First-principles data

RPBE at r2SCAN's lattice predicts that P replacing O (P_{O}) in beta-gallium(III) oxide (space group C2/m) (O site with CN = 3, q = -1, Cs defect geometry) has a ⟨d(P–Ga)⟩ over 3 Ga neighbors of the defect P of 2.237 angstrom. DFT-r2SCAN gives a free-standing 0.42 nm thick (01-12) film of Pt2Al3 (space group P-3m1) (6 atomic layers, 300 K, current along [2-1-10]) (remark: not checked against measurements) a width-normalized ballistic conductance at ΔEF = -0.2 eV of 4.71 G₀/nm, a width-normalized ballistic conductance at ΔEF = -0.1 eV of 4.62 G₀/nm, a width-normalized ballistic conductance at ΔEF = +0.1 eV of 3.62 G₀/nm and a width-normalized ballistic conductance at ΔEF = +0.2 eV of 3.17 G₀/nm. harmonic transition-state theory on rev-vdW-DF2 gives the reaction AlCl3* + CuCl* → AlCl4* + Cu* on Al/Cu-terminated η2-CuAl(001) (axes b < c < a) (remark: this method missed its lab check on barriers; only an estimate, as no saddle converged; further bonds break past the saddle) a log10 of the site-normalized forward rate constant in s⁻¹ at unit coverages, 200 °C of 6.3, a log10 of the site-normalized forward rate constant in s⁻¹ at unit coverages, 300 °C of 7.3, a log10 of the site-normalized forward rate constant in s⁻¹ at unit coverages, 400 °C of 8.1 and a log10 of the backward rate constant in site⁻¹ s⁻¹ at 300 °C and unit coverages of 12.3. HSE06 (relaxed in HSE06) gives interstitial H in amorphous In-Ga oxide (In:Ga = 1:2) (remark: a learned potential made the glass; the activation energy is too high, to judge by measurements) a σ(Em) for long-range migration from the deepest site, over samples, q = +1 of 0.17 eV. r2SCAN molecular dynamics predicts that the recoil ejection of Hf from the surface of a-HfO2 with OH at 6.7 per nm², then chlorine-substituted (Cl for OH, 1.7 per nm²) (kick along the outward normal to Hf, 6 Hf-O and 1 Hf-Cl bonds to the surface, 3.57 Å below the highest atom, 1.19 nm² cell at 0 K, one trajectory at 12.68 eV recoil) (remark: may be off, as the trajectory didn't conserve energy well; a learned potential made the glass) has a potential energy gain after 293.36 fs of 8.73 eV, a potential energy gain after 351.57 fs of 9.40 eV, a potential energy gain after 439.08 fs of 9.82 eV, a potential energy gain after 550.73 fs of 9.64 eV and a potential energy gain after 613.55 fs of 9.56 eV. DFT-PBEsol gives a 5-atom Mg cluster on bare β-Si3N4(0001) (lowest form found, unreacted with the surface) (remark: the same calculation in r2SCAN+rVV10 missed its lab check; the surface is metastable, as it has a lower form; the flat form isn't level) an excess energy per atom relative to the bulk metal of -1.33 eV, a binding energy per atom relative to free atoms (positive = bound) of 3.04 eV and an energy cost of dividing into two surface-bound clusters with 3 and 2 atoms of -0.60 eV. DFT-PBEsol gives an isolated Fe adatom at the A step of stepped Zn(0001) (square microfacet) (remark: the same calculation in r2SCAN+rVV10 missed its lab check on metal adatoms; the adatom is metastable, as it's lower once it enters or rearranges the surface) an E_ads(step foot) relative to the gas-phase atom (negative = exothermic) of -3.772 eV. HISS predicts that an interface-adjacent O vacancy for o-Hf0.5Zr0.5O2(100) on a-Al2O3 (2.3 Å into the amorphous Al2O3 from interface 1, total charge 0, reaction: the O vacancy + H2 → 2 H on its cations) (remark: one path at one site in one model; not checked against measurements) has a forward energy barrier of 0.96 eV, a backward barrier of 2.26 eV and a ΔE = E_final − E_initial of -1.30 eV. DFT-r2SCAN predicts that an Al vacancy near the interface of Si3N4 on the polar faces of Al0.25Ga0.75N (3.9 Å into the Al0.25Ga0.75N from interface 2, the N face, (000-1), of Al0.25Ga0.75N against Si3N4, at a site bonded to 4 N) (remark: one site in one model; a nearby site is lower; a lower state of another sort isn't counted; the defect moves or rebonds away from this site; not converged with the cell's size; the same calculation in HSE06 missed its lab check) has a U_eff = E(q+1) + E(q−1) − 2E(q) at q = -2 of 0.29 eV. HISS gives F on O's site next to a vacancy of O in alpha-quartz SiO2 (space group P3221) (net spin 0 μB at charge +3 and 1 μB at charge +2, in a metastable form at charge +3) (remark: one charge is never the lowest (negative U); the pair isn't bound at some charges; an unsure charge correction) a configuration coordinate displacement ΔQ for the +3/+2 transition of 5.03 amu^½ Å and a max. atomic displacement, +3/+2 of 0.75 angstrom. DFT-PBEsol gives randomly distributed Cu_Al substitutional defects in aluminum (Al) (space group Fm-3m) (N_defects/N_sites = 25.0/100) a shortest Cu–Cu distance of 2.64 angstrom, a shortest Cu–Al distance of 2.51 angstrom and a shortest Al–Al distance of 2.60 angstrom. DFT-HSE06 gives a Hf–O defect pair (Hf_{Zr}–O_{i}) in baddeleyite (zirconium dioxide) (charge -1, spin 1/2, about C1 symmetry, nucleus: O with 3 Zr at 2.05 to 2.16 Å, 2.51 Å from the atom with the most spin) (remark: this charge is never the stable one; the sign means little, as η is near 1) an oxygen-17 quadrupole coupling constant (QCC) of 0.94 MHz and an electric field gradient asymmetry parameter of 0.98.